Simulation summary

Compound  Space group  System  Method  Remark  Result  measured
ytterbium monoxide  Fm-3m  -  DFT (PBE)  -  ε∞ (isotropic average) 3.900; n∞ (orientational average) 1.975; double refraction (ne − no) 0.000  -
Rb2ClBr  P4/mmm  +3% biaxial strain in the (001) plane  DFT (PBEsol)  -  ε∞ (isotropic average) 2.681; n∞ (orientational average) 1.637; double refraction (ne − no) -0.009  -
zinc blende aluminum antimonide  -  +3% biaxial strain parallel to (001), zero out-of-plane strain  DFT-LDA  doubtful  ε∞ (isotropic average) 12.73  unstrained AlSb (F-43m): electronic permittivity = 10.2 (optical dielectric constant)
Ga2BP3  Imm2  -  DFT (PBEsol)  doubtful  ε∞ (isotropic average) 10.86; n∞ (orientational average) 3.295  -